DFT results

Within DFT (PBEsol), Ni substituting for Al at the Σ3 (112)[1-10] symmetric tilt grain boundary in L12 Al3Sc (0.61 solute atoms per nm²) (remark: not checked against measurements) is found to have a segregation energy from the same sort of site in bulk Al3Sc (negative if bound) (most stable site) of -0.21 eV.